Relaxed structures from a DFT study of interstitial H near the interface of ZrO2/SiO2 on Si(001)

They can include metastable forms and reference structures, such as a clean host or a free molecule. Learned potentials proposed many of the starting structures, and made any amorphous part.

A periodic cell (H5O130Si122Zr33, charge -1), relaxed in r2SCAN:
290
Lattice="10.8885 0 0 0 10.8885 0 1.0815 -0.3679 38.1182" pbc="T T T"
O 2.862 2.724 0.174
O 8.321 8.107 0.23
Si 4.042 3.848 0.309
Si 9.469 9.259 0.293
Si 1.601 1.723 0.442
Si 2.008 7.03 0.396
Si 4.106 9.372 0.433
Si 7.21 6.958 0.523
Si 7.524 1.789 0.58
Si 9.193 3.571 0.624
Si 2.836 0.041 1.632
Si 0.251 8.137 1.564
Si 8.493 0.016 1.737
Si 5.686 2.772 1.668
Si 3.038 5.455 1.745
Si 8.32 5.375 1.822
Si 5.639 8.187 1.761
Si 0.11 2.757 1.876
Si 4.28 1.372 2.992
Si 9.792 6.789 3.021
Si 1.536 9.525 3.018
Si 1.567 4.153 3.093
Si 7.038 9.569 3.065
Si 9.79 1.292 3.218
Si 6.933 4.096 3.179
Si 4.348 6.801 3.151
Si 5.635 0.024 4.402
Si 2.936 2.734 4.392
Si 2.918 8.188 4.405
Si 8.409 8.164 4.386
Si 8.354 2.703 4.46
Si 0.222 5.487 4.462
Si 0.265 10.833 4.511
Si 5.652 5.464 4.551
Si 1.612 1.371 5.806
Si 6.985 1.362 5.802
Si 4.255 4.08 5.819
Si 9.737 4.091 5.795
Si 1.573 6.846 5.802
Si 7.063 6.836 5.822
Si 4.289 9.543 5.782
Si 9.74 9.498 5.812
Si 8.367 -0.002 7.128
Si 0.219 2.729 7.146
Si 2.915 5.473 7.149
Si 2.956 0.019 7.176
Si 5.641 2.732 7.153
Si 8.397 5.452 7.179
Si 0.21 8.161 7.179
Si 5.666 8.192 7.152
Si 4.316 1.385 8.54
Si 9.719 1.365 8.492
Si 1.564 4.12 8.506
Si 7.001 4.087 8.514
Si 4.297 6.813 8.508
Si 1.572 9.533 8.516
Si 7.032 9.55 8.518
Si 9.746 6.812 8.553
Si 11.058 -0.014 9.843
Si 2.957 2.792 9.849
Si 5.698 0.031 9.877
Si 8.35 2.714 9.865
Si 11.1 5.448 9.896
Si 5.651 5.451 9.876
Si 2.953 8.184 9.869
Si 8.37 8.182 9.891
Si 1.56 1.392 11.087
Si 9.684 4.095 11.211
Si 1.585 6.826 11.231
Si 6.991 6.821 11.238
Si 4.358 9.544 11.206
Si 7.026 1.367 11.3
Si 4.318 4.111 11.288
Si 9.705 9.546 11.28
Si 2.974 0.099 12.404
Si 11.06 2.669 12.448
Si 2.964 5.521 12.618
Si 8.34 5.469 12.594
Si 5.681 8.192 12.638
Si 11.109 8.181 12.588
Si 8.328 -0.028 12.708
Si 5.679 2.738 12.673
Si 1.528 4.052 13.732
Si 1.671 9.623 13.742
Si 4.276 1.324 13.945
Si 9.775 1.345 13.941
Si 9.729 6.831 13.949
Si 7.012 4.13 14.052
Si 4.252 6.933 14.053
Si 6.998 9.494 14.165
Si 2.621 2.526 15.089
Si 10.937 5.201 15.089
Si 0.552 0.199 15.153
Si 8.725 2.982 15.224
Si 3.275 8.789 15.222
Si 5.843 5.782 15.322
Si 5.09 10.412 15.251
Si 8.234 7.866 15.476
O 1.565 1.394 15.626
O 9.846 4.101 15.696
O 7.058 6.776 15.776
H 0.842 5.839 16.162
O 3.062 3.337 16.425
O 11.165 10.239 16.531
O 8.185 2.216 16.563
H 5.365 -0.047 16.652
O 5.089 5.433 16.722
O 2.477 8.668 16.681
O 8.891 8.142 16.961
Si 1.262 9.379 17.515
O 6.482 3.612 17.901
Si 2.58 3.433 17.97
O 10.002 5.958 17.98
Si 7.863 2.778 18.052
O 1.064 4.052 18.052
Si 5.313 4.705 18.142
Si 9.77 7.548 18.206
O 11.221 8.263 18.214
O 9.23 3.532 18.529
O 2.603 1.959 18.603
O 1.922 10.319 18.647
O 3.828 4.246 18.651
Si 10.505 4.56 18.652
O 7.455 1.593 19.045
O 5.951 5.663 19.275
Si 1.981 0.794 19.515
O 9.018 7.805 19.639
O 11.365 1.271 19.913
O 10.77 4.82 20.211
O 6.561 10.265 20.161
Si 7.47 0.719 20.395
O 9.039 0.34 20.616
O 2.855 0.58 20.848
Si 6.39 5.356 20.809
Si 10.357 1.084 21.148
O 7.845 4.725 21.111
Si 9.257 8.086 21.23
O 5.288 4.303 21.422
O 6.355 6.828 21.499
O 10.448 9.057 21.521
O 3.247 5.918 21.628
Zr 5.995 9.025 21.564
O 6.998 1.464 21.736
Zr 9.773 4.543 21.854
O 10.035 2.486 21.956
O 4.128 8.391 21.981
O 2.909 3.213 22.104
Si 3.854 4.509 22.113
O 9.424 6.692 22.103
O 7.942 8.665 22.08
O 1.553 7.762 22.24
O 11.06 0.345 22.412
Si 3.036 7.298 22.449
Zr 3.201 1.015 22.736
O 5.083 10.63 22.729
O 11.365 4.831 23.195
Zr 0.661 9.271 23.197
Zr 7.622 6.705 23.313
O 2.524 10.054 23.461
H 4.912 3.079 23.633
Zr 6.677 1.035 23.683
O 1.7 1.855 23.808
O 3.886 4.71 23.78
O 6.479 5.13 23.847
O 4.744 2.151 23.854
O 8.89 4.872 23.892
O 5.906 7.74 24.033
Zr 10.524 1.563 24.084
O 3.349 7.267 24.117
O 8.54 1.892 24.211
Zr 1.951 3.842 24.226
Zr 4.436 9.354 24.313
Zr 10.428 5.991 24.819
O 11.445 7.824 24.754
O 8.724 7.418 24.861
O 10.717 10.613 24.856
Zr 7.51 3.616 24.979
Zr 5.053 6.033 25.031
O 6.284 10.157 24.957
O 11.052 3.14 25.344
O 3.823 0.349 25.352
O 1.403 5.484 25.559
O 6.548 1.642 25.813
O 5.597 4.086 25.921
O 2.755 3.073 26.003
Zr 2.123 7.323 26.091
Zr 4.611 2.259 26.237
O 3.72 8.73 26.175
O 6.669 6.305 26.434
O 3.76 6.021 26.611
O 8.633 9.712 26.624
O 9.788 5.98 26.709
Zr 8.298 7.559 26.881
Zr 10.518 10.425 26.913
Zr 6.808 10.625 26.856
O 1.524 0.805 27.049
O 7.959 3.665 27.028
O 1.268 9.116 27.028
O 9.976 1.48 27.124
Zr 3.051 10.426 27.091
Zr 0.973 2.751 27.236
O 4.814 0.637 27.651
O 6.498 8.778 27.747
Zr 6.496 4.805 27.895
O 5.029 3.237 28.225
O 1.841 6.852 28.186
O 9.951 7.909 28.196
O 10.427 3.92 28.342
O 7.389 0.987 28.4
Zr 8.885 2.475 28.508
O 2.339 3.721 28.468
Zr 3.28 5.514 28.61
O 7.995 6.111 28.649
Zr 9.937 5.852 28.909
O 5.184 6.25 28.996
O 10.609 10.339 29.037
O 2.817 9.589 29.061
Zr 11.698 8.513 29.154
Zr 5.702 1.667 29.429
O 0.908 1.868 29.556
O 7.267 3.4 29.572
Zr 5.796 8.196 29.558
O 5.472 10.414 29.98
O 3.75 1.436 30.072
O 11.061 6.938 30.308
Zr 2.38 2.913 30.385
O 9.262 1.873 30.461
O 2.934 5.061 30.538
O 7.398 8.103 30.592
Zr 3.612 10.288 30.722
Zr 10.879 0.494 30.772
O 9.542 4.65 30.933
O 4.432 8.376 31.092
O 0.937 9.364 31.074
O 5.833 2.486 31.45
Zr 7.918 3.228 31.562
O 1.961 0.857 31.821
O 1.056 3.678 31.84
Si 10.578 4.49 32.151
Si 7.707 8.375 32.153
O 3.5 3.343 32.295
O 7.088 4.935 32.273
Zr 11.171 7.876 32.345
O 9.173 7.84 32.447
O 9.873 0.066 32.49
O 2.415 7.192 32.468
O 7.452 9.93 32.493
Si 4.837 2.573 32.731
Zr 2.516 5.158 32.651
O 7.802 1.687 32.822
O 11.223 5.804 32.822
O 3.213 9.816 32.909
O 6.515 7.573 33.004
Si 8.394 0.223 33.116
O 4.277 1.094 33.135
Si 2.759 0.461 33.197
O 4.747 5.906 33.19
Zr 4.091 7.931 33.181
O 9.782 3.576 33.273
Si 6.392 5.913 33.314
O 5.452 3.299 34.062
O 11.211 8.712 34.16
O 1.939 0.751 34.528
O 2.418 5.18 34.627
O 8.235 0.042 34.742
O 7.206 5.796 34.726
Si 9.994 3.417 34.923
O 3.412 7.587 35.043
O 11.515 2.857 35.282
O 3.49 2.527 35.548
O 8.797 2.486 35.452
O 9.654 4.886 35.502
O 9.264 7.444 35.462
Si 1.963 1.932 35.646
Si 5.116 2.785 35.584
Si 10.758 8.121 35.581
O 6.202 1.56 35.748
Si 8.501 6.031 35.685
Si 2.432 6.426 35.654
Si 7.813 1.225 35.757
O 11.819 6.962 35.962
O 5.441 3.799 36.825
O 10.807 9.212 36.817
O 1.87 1.246 37.116
O 2.865 5.854 37.118
O 7.877 5.97 37.187
O 8.173 0.762 37.256
H 5.834 9.575 37.34
H 10.767 3.632 37.418
O 4.106 7.867 38.077

A periodic cell (H5O130Si122Zr33, net moment 1 μB), relaxed in r2SCAN:
290
Lattice="10.8885 0 0 0 10.8885 0 1.0815 -0.3679 38.1182" pbc="T T T"
O 2.858 2.728 0.168
O 8.319 8.111 0.227
Si 4.039 3.852 0.31
Si 9.465 9.265 0.297
Si 1.598 1.728 0.44
Si 2.005 7.036 0.403
Si 4.101 9.376 0.433
Si 7.208 6.963 0.524
Si 7.52 1.795 0.582
Si 9.19 3.577 0.622
Si 2.831 0.046 1.632
Si 0.247 8.142 1.569
Si 8.487 0.021 1.74
Si 5.682 2.776 1.67
Si 3.036 5.458 1.748
Si 8.317 5.38 1.823
Si 5.635 8.192 1.761
Si 0.106 2.763 1.874
Si 4.276 1.376 2.994
Si 9.788 6.793 3.024
Si 1.534 9.53 3.022
Si 1.563 4.157 3.094
Si 7.034 9.573 3.067
Si 9.787 1.297 3.218
Si 6.93 4.1 3.18
Si 4.346 6.805 3.153
Si 5.631 0.029 4.406
Si 2.932 2.738 4.397
Si 2.916 8.191 4.411
Si 8.405 8.169 4.391
Si 8.352 2.708 4.466
Si 0.218 5.491 4.466
Si 0.26 10.839 4.515
Si 5.649 5.467 4.555
Si 1.608 1.376 5.811
Si 6.981 1.366 5.807
Si 4.252 4.085 5.823
Si 9.734 4.095 5.801
Si 1.57 6.85 5.808
Si 7.059 6.84 5.828
Si 4.286 9.547 5.788
Si 9.735 9.503 5.817
Si 8.363 0.002 7.139
Si 2.952 0.024 7.185
Si 0.216 2.733 7.157
Si 5.637 2.736 7.162
Si 2.912 5.477 7.159
Si 8.394 5.456 7.189
Si 0.205 8.166 7.187
Si 5.663 8.196 7.162
Si 4.312 1.389 8.549
Si 9.715 1.369 8.502
Si 1.561 4.123 8.518
Si 6.997 4.091 8.524
Si 4.293 6.816 8.518
Si 1.568 9.537 8.525
Si 7.027 9.554 8.53
Si 9.743 6.817 8.563
Si 5.694 0.036 9.892
Si 11.055 -0.01 9.858
Si 8.346 2.718 9.879
Si 2.953 2.795 9.865
Si 5.647 5.455 9.89
Si 11.096 5.453 9.911
Si 2.948 8.189 9.883
Si 8.366 8.186 9.907
Si 1.556 1.395 11.104
Si 9.68 4.099 11.225
Si 1.581 6.831 11.246
Si 4.351 9.55 11.22
Si 7.023 1.372 11.315
Si 4.315 4.116 11.304
Si 6.987 6.825 11.255
Si 9.703 9.55 11.297
Si 2.968 0.102 12.426
Si 11.055 2.674 12.466
Si 2.96 5.527 12.635
Si 8.336 5.472 12.613
Si 11.106 8.186 12.608
Si 8.325 -0.023 12.726
Si 5.677 2.743 12.692
Si 5.676 8.198 12.656
Si 1.522 4.058 13.748
Si 1.666 9.627 13.767
Si 4.274 1.328 13.963
Si 9.773 1.348 13.962
Si 9.726 6.834 13.968
Si 7.009 4.132 14.074
Si 4.248 6.938 14.071
Si 6.993 9.5 14.183
Si 2.619 2.533 15.102
Si 10.932 5.203 15.11
Si 0.551 0.206 15.178
Si 8.723 2.983 15.248
Si 3.271 8.791 15.246
Si 5.842 5.789 15.338
Si 5.087 10.417 15.272
Si 8.23 7.872 15.492
O 1.564 1.404 15.648
O 9.842 4.104 15.723
O 7.055 6.783 15.799
H 0.835 5.839 16.186
O 3.056 3.353 16.438
O 8.188 2.213 16.591
O 11.17 10.254 16.564
H 5.362 -0.042 16.674
O 5.084 5.445 16.74
O 2.475 8.671 16.708
O 8.889 8.149 16.98
Si 1.263 9.387 17.541
O 6.476 3.614 17.91
Si 2.579 3.437 17.982
O 10.003 5.971 18.017
Si 7.859 2.785 18.072
O 1.061 4.049 18.083
Si 5.306 4.706 18.15
Si 9.765 7.562 18.225
O 11.213 8.28 18.25
O 2.628 1.96 18.611
O 9.224 3.542 18.553
O 3.822 4.254 18.668
Si 10.502 4.565 18.67
O 1.93 10.317 18.681
O 7.446 1.621 19.089
O 5.943 5.651 19.299
Si 2.005 0.803 19.528
O 9 7.828 19.658
O 11.396 1.302 19.928
O 6.586 10.245 20.131
O 10.76 4.818 20.237
Si 7.496 0.693 20.397
O 9.074 0.331 20.59
Si 6.377 5.316 20.826
O 2.882 0.59 20.868
Si 10.377 1.087 21.145
O 7.824 4.672 21.13
Si 9.209 8.091 21.251
O 5.262 4.275 21.442
O 6.346 6.789 21.519
Zr 5.959 8.962 21.472
O 3.209 5.898 21.625
O 10.384 9.06 21.599
O 7.047 1.376 21.784
Zr 9.753 4.536 21.86
O 4.104 8.358 21.923
O 10.027 2.474 21.975
O 2.872 3.206 22.127
Si 3.823 4.498 22.117
O 9.366 6.685 22.104
O 7.877 8.673 22.09
O 1.528 7.766 22.229
O 11.097 0.352 22.406
Si 3.007 7.287 22.432
O 5.188 10.541 22.714
Zr 3.179 1.016 22.761
O 11.343 4.837 23.205
Zr 0.661 9.276 23.209
Zr 7.601 6.701 23.345
H 4.971 3.055 23.534
O 2.56 10.035 23.451
Zr 6.653 0.985 23.72
O 1.696 1.844 23.829
O 4.793 2.138 23.789
O 3.868 4.704 23.784
O 8.88 4.88 23.932
O 6.472 5.105 23.855
Zr 10.509 1.568 24.077
O 3.339 7.268 24.098
O 5.886 7.714 24.058
O 8.514 1.915 24.22
Zr 1.93 3.848 24.23
Zr 4.453 9.322 24.299
Zr 10.426 6.008 24.826
O 11.448 7.835 24.76
O 10.696 10.621 24.85
O 8.722 7.438 24.866
Zr 7.525 3.627 25.02
Zr 5.035 6.01 25.035
O 6.332 10.146 24.955
O 3.859 0.353 25.32
O 11.046 3.131 25.346
O 1.4 5.488 25.561
O 6.542 1.647 25.798
O 5.598 4.078 25.928
O 2.761 3.073 25.995
Zr 2.126 7.327 26.095
O 3.731 8.732 26.161
Zr 4.606 2.275 26.255
O 6.682 6.286 26.424
O 3.757 6.022 26.612
O 8.632 9.723 26.645
O 9.785 5.985 26.71
Zr 8.298 7.563 26.89
Zr 10.521 10.431 26.92
Zr 6.806 10.622 26.882
O 1.534 0.807 27.028
O 7.972 3.679 27.027
O 1.275 9.122 27.018
O 9.982 1.484 27.137
Zr 3.057 10.428 27.077
Zr 0.974 2.75 27.246
O 4.815 0.637 27.644
O 6.49 8.775 27.741
Zr 6.498 4.817 27.917
O 5.039 3.231 28.225
O 1.844 6.861 28.181
O 9.955 7.913 28.194
O 10.432 3.929 28.34
O 7.392 0.999 28.391
Zr 8.901 2.481 28.532
O 2.35 3.721 28.461
Zr 3.275 5.519 28.621
O 7.995 6.12 28.652
Zr 9.94 5.86 28.919
O 5.187 6.246 28.991
O 2.824 9.604 29.043
O 10.617 10.343 29.035
Zr 11.704 8.519 29.155
Zr 5.706 1.669 29.444
O 0.91 1.873 29.542
O 7.277 3.408 29.572
Zr 5.791 8.202 29.567
O 5.475 10.421 29.975
O 3.754 1.444 30.067
O 11.07 6.943 30.302
Zr 2.378 2.918 30.389
O 9.27 1.878 30.465
O 2.926 5.065 30.535
O 7.395 8.109 30.59
Zr 3.609 10.294 30.718
Zr 10.889 0.495 30.779
O 9.546 4.659 30.925
O 4.423 8.382 31.081
O 0.95 9.37 31.069
O 5.836 2.495 31.449
Zr 7.92 3.239 31.578
O 1.963 0.866 31.813
O 1.054 3.681 31.84
Si 10.579 4.498 32.149
Si 7.709 8.377 32.154
O 3.503 3.35 32.288
O 7.083 4.943 32.269
O 9.176 7.841 32.435
Zr 11.176 7.884 32.355
O 9.876 0.066 32.484
O 2.417 7.197 32.469
O 7.456 9.933 32.49
Si 4.838 2.58 32.732
Zr 2.518 5.163 32.664
O 7.805 1.687 32.814
O 11.226 5.812 32.818
O 3.21 9.823 32.899
O 6.513 7.578 32.999
Si 8.397 0.225 33.117
O 4.278 1.098 33.122
Si 2.76 0.469 33.194
O 4.743 5.914 33.189
Zr 4.088 7.939 33.193
O 9.772 3.586 33.264
Si 6.389 5.919 33.317
O 5.452 3.305 34.06
O 11.206 8.72 34.161
O 1.936 0.759 34.52
O 2.415 5.187 34.631
O 8.237 0.048 34.74
O 7.203 5.802 34.724
Si 9.99 3.424 34.92
O 3.407 7.592 35.043
O 11.512 2.863 35.27
O 8.791 2.493 35.441
O 3.488 2.532 35.536
O 9.653 4.894 35.492
O 9.258 7.452 35.455
Si 1.96 1.939 35.643
Si 5.115 2.789 35.585
Si 10.75 8.13 35.585
O 6.199 1.562 35.739
Si 8.499 6.037 35.686
Si 2.425 6.432 35.663
Si 7.811 1.231 35.757
O 11.813 6.969 35.957
O 5.439 3.802 36.825
O 10.803 9.22 36.819
O 1.867 1.254 37.11
O 2.858 5.861 37.123
O 7.876 5.974 37.186
O 8.173 0.771 37.254
H 5.829 9.579 37.338
H 10.759 3.635 37.413
O 4.101 7.871 38.076

A periodic cell (H5O130Si122Zr33, net moment 1 μB), relaxed in r2SCAN:
290
Lattice="10.8885 0 0 0 10.8885 0 1.0815 -0.3679 38.1182" pbc="T T T"
O 2.863 2.734 0.168
O 8.325 8.117 0.223
Si 4.043 3.859 0.31
Si 9.468 9.274 0.291
Si 1.601 1.735 0.438
Si 2.009 7.046 0.401
Si 4.108 9.385 0.434
Si 7.21 6.973 0.521
Si 7.523 1.802 0.579
Si 9.194 3.584 0.621
Si 2.836 0.054 1.632
Si 0.251 8.152 1.566
Si 8.492 0.028 1.737
Si 5.687 2.784 1.669
Si 3.04 5.467 1.745
Si 8.321 5.388 1.819
Si 5.64 8.2 1.762
Si 0.111 2.77 1.873
Si 4.282 1.383 2.994
Si 9.794 6.8 3.021
Si 1.539 9.537 3.021
Si 1.569 4.164 3.092
Si 7.04 9.58 3.067
Si 9.792 1.303 3.216
Si 6.937 4.107 3.179
Si 4.351 6.811 3.151
Si 5.638 0.035 4.406
Si 2.939 2.745 4.396
Si 2.922 8.197 4.41
Si 8.412 8.175 4.39
Si 0.266 -0.043 4.514
Si 8.359 2.714 4.464
Si 0.224 5.498 4.464
Si 5.656 5.474 4.555
Si 1.616 1.382 5.811
Si 6.989 1.372 5.806
Si 4.259 4.09 5.823
Si 9.742 4.101 5.799
Si 7.067 6.846 5.827
Si 1.577 6.855 5.807
Si 9.743 9.508 5.817
Si 4.294 9.552 5.787
Si 8.371 0.007 7.138
Si 2.96 0.029 7.184
Si 0.224 2.739 7.156
Si 5.645 2.741 7.162
Si 2.92 5.482 7.159
Si 8.402 5.461 7.188
Si 0.214 8.171 7.187
Si 5.671 8.201 7.162
Si 4.322 1.392 8.549
Si 9.725 1.373 8.502
Si 1.57 4.128 8.518
Si 7.006 4.095 8.523
Si 4.303 6.821 8.518
Si 1.578 9.541 8.524
Si 7.036 9.558 8.53
Si 9.752 6.821 8.563
Si 5.703 0.039 9.895
Si 11.065 -0.007 9.856
Si 8.355 2.722 9.878
Si 2.964 2.799 9.864
Si 5.657 5.46 9.89
Si 11.106 5.457 9.912
Si 2.959 8.194 9.883
Si 8.376 8.189 9.908
Si 1.569 1.396 11.101
Si 9.688 4.102 11.224
Si 1.593 6.836 11.247
Si 4.363 9.551 11.224
Si 7.034 1.375 11.316
Si 4.326 4.12 11.303
Si 6.997 6.828 11.256
Si 9.714 9.552 11.296
Si 2.978 0.104 12.428
Si 11.066 2.674 12.459
Si 2.974 5.532 12.635
Si 8.347 5.475 12.615
Si 11.118 8.189 12.61
Si 8.337 -0.022 12.726
Si 5.688 2.747 12.692
Si 5.688 8.198 12.662
Si 1.533 4.06 13.738
Si 1.679 9.627 13.772
Si 4.287 1.33 13.962
Si 9.79 1.347 13.956
Si 9.741 6.836 13.97
Si 7.021 4.134 14.075
Si 4.261 6.936 14.081
Si 7.008 9.501 14.187
Si 2.629 2.538 15.092
Si 10.947 5.201 15.107
Si 0.565 0.208 15.183
Si 8.739 2.981 15.238
Si 3.287 8.794 15.25
Si 5.101 10.42 15.273
Si 5.858 5.787 15.351
Si 8.248 7.872 15.498
O 1.575 1.411 15.644
O 9.855 4.102 15.718
O 7.07 6.786 15.803
H 0.852 5.83 16.186
O 3.059 3.369 16.424
O 8.207 2.2 16.575
O 11.191 10.263 16.576
H 5.375 -0.037 16.675
O 2.495 8.679 16.716
O 5.116 5.444 16.762
O 8.908 8.14 16.988
Si 1.282 9.391 17.552
O 6.475 3.567 17.898
Si 2.589 3.422 17.971
O 10.034 5.965 18.024
Si 7.875 2.763 18.058
O 1.071 4.027 18.094
Si 5.317 4.667 18.155
Si 9.79 7.554 18.23
O 11.233 8.28 18.254
O 9.226 3.543 18.535
O 2.669 1.934 18.573
O 3.827 4.234 18.665
Si 10.511 4.549 18.674
O 1.946 10.307 18.705
O 7.497 1.593 19.076
O 5.947 5.571 19.339
Si 2.054 0.805 19.531
O 9.028 7.813 19.667
O 0.572 1.347 19.936
O 6.685 10.192 20.062
O 10.747 4.785 20.247
Si 7.579 0.64 20.366
O 9.168 0.307 20.547
O 2.939 0.601 20.866
Si 6.356 5.228 20.869
Si 10.441 1.082 21.142
O 7.801 4.584 21.171
Si 9.2 8.053 21.267
Zr 5.974 8.895 21.358
O 5.224 4.187 21.491
O 6.319 6.706 21.545
O 3.223 5.872 21.626
O 10.334 9.051 21.675
O 7.146 1.305 21.764
Zr 9.745 4.507 21.875
O 4.12 8.322 21.942
O 10.044 2.441 22
O 9.348 6.64 22.099
O 7.846 8.607 22.076
O 2.772 3.223 22.151
Si 3.781 4.467 22.17
O 1.533 7.766 22.192
O 11.201 0.354 22.389
Si 3.002 7.263 22.421
H 5.231 2.692 22.689
O 5.378 10.358 22.654
Zr 3.097 1.039 22.788
O 11.313 4.851 23.22
Zr 0.68 9.262 23.213
O 4.898 2.04 23.337
Zr 7.579 6.659 23.352
O 2.596 10.013 23.447
Zr 6.686 0.903 23.687
O 3.815 4.691 23.823
O 1.671 1.864 23.896
O 8.853 4.858 23.945
O 6.44 5.067 23.855
Zr 10.499 1.562 24.083
O 3.318 7.245 24.087
O 5.88 7.651 24.101
O 8.509 1.875 24.244
Zr 4.487 9.258 24.211
Zr 1.891 3.871 24.264
O 11.436 7.822 24.742
Zr 10.392 6.001 24.841
O 10.679 10.606 24.833
O 8.706 7.425 24.866
Zr 7.471 3.589 24.999
Zr 5.012 5.978 25.046
O 6.293 10.114 24.983
O 3.849 0.484 25.244
O 11.004 3.141 25.363
O 1.368 5.498 25.588
O 6.46 1.65 25.727
O 2.738 3.099 26.022
O 5.569 4.083 25.956
Zr 2.115 7.344 26.082
O 3.711 8.775 26.094
Zr 4.579 2.303 26.3
O 6.669 6.278 26.439
O 3.738 6.054 26.622
O 8.599 9.728 26.638
O 9.756 5.985 26.725
Zr 8.273 7.563 26.888
Zr 10.49 10.427 26.91
Zr 6.761 10.611 26.883
O 1.499 0.817 26.998
O 7.935 3.656 27.017
O 1.256 9.132 26.988
Zr 3.04 10.459 26.997
O 9.956 1.478 27.137
Zr 0.949 2.757 27.257
O 4.779 0.63 27.634
O 6.463 8.775 27.744
Zr 6.49 4.817 27.929
O 1.828 6.881 28.175
O 9.941 7.93 28.182
O 5.022 3.224 28.25
O 10.403 3.933 28.345
O 7.356 1.012 28.372
Zr 8.874 2.483 28.518
O 2.327 3.743 28.47
Zr 3.253 5.54 28.625
O 7.981 6.123 28.665
Zr 9.927 5.872 28.921
O 5.171 6.248 28.997
O 2.811 9.632 28.984
O 10.605 10.353 29.027
Zr 11.698 8.535 29.134
Zr 5.69 1.658 29.465
O 0.907 1.883 29.532
O 7.268 3.416 29.578
Zr 5.766 8.206 29.57
O 5.445 10.426 29.974
O 3.736 1.452 30.072
O 11.057 6.969 30.296
Zr 2.369 2.936 30.392
O 9.26 1.88 30.455
O 2.91 5.087 30.539
O 7.377 8.127 30.584
Zr 3.554 10.295 30.688
Zr 10.88 0.51 30.766
O 9.543 4.67 30.929
O 0.985 9.388 31.048
O 4.381 8.388 31.062
O 5.834 2.493 31.456
Zr 7.919 3.251 31.576
O 1.951 0.886 31.811
O 1.05 3.694 31.846
Si 7.704 8.393 32.146
Si 10.575 4.514 32.153
O 3.506 3.369 32.281
O 7.073 4.953 32.266
Zr 11.176 7.904 32.34
O 9.174 7.861 32.419
O 9.875 0.063 32.472
O 2.408 7.213 32.474
O 7.45 9.948 32.487
Si 4.832 2.592 32.736
Zr 2.516 5.179 32.665
O 7.817 1.7 32.813
O 11.222 5.832 32.813
O 3.201 9.84 32.889
O 6.507 7.592 32.991
Si 8.399 0.233 33.113
O 4.267 1.119 33.137
Si 2.753 0.484 33.19
O 4.736 5.932 33.184
Zr 4.079 7.959 33.188
O 9.771 3.603 33.27
Si 6.382 5.934 33.312
O 5.449 3.32 34.061
O 11.201 8.73 34.152
O 1.929 0.771 34.517
O 2.413 5.2 34.632
O 8.242 0.058 34.736
O 7.2 5.818 34.718
Si 9.989 3.437 34.924
O 3.405 7.607 35.039
O 11.511 2.877 35.273
O 8.792 2.503 35.443
O 9.256 7.465 35.449
O 3.487 2.543 35.539
O 9.648 4.907 35.497
Si 1.959 1.949 35.643
Si 5.114 2.799 35.585
Si 10.748 8.143 35.578
O 6.2 1.571 35.734
Si 8.495 6.052 35.683
Si 2.424 6.447 35.661
Si 7.812 1.24 35.754
O 11.812 6.983 35.953
O 5.442 3.809 36.825
O 10.801 9.231 36.813
O 1.869 1.262 37.11
O 2.859 5.876 37.12
O 7.871 5.99 37.182
O 8.172 0.778 37.252
H 5.837 9.588 37.34
H 10.766 3.642 37.413
O 4.108 7.88 38.075
